First-principles data

| formula | space group | functional | net moment [μB per atom] |
|---|---|---|---|
| KNi2P4 | I4/mmm | DFT (r2SCAN) | 0.0 |